First-principles data

We ran r2SCAN+U on cubic BaFeO3 in Pm-3m and found that its ε$_{2}$ at 0.5 eV excluding the intraband (Drude) term is 7.4, its ε$_{2}$ at 0.75 eV excluding the intraband (Drude) term is 7.8, its ε$_{2}$ at 1 eV excluding the intraband (Drude) term is 8.8, its ε$_{2}$ at 1.25 eV excluding the intraband (Drude) term is 5.2, its ε$_{2}$ at 1.5 eV excluding the intraband (Drude) term is 6.4 and its ε$_{2}$ at 2 eV excluding the intraband (Drude) term is 5.7.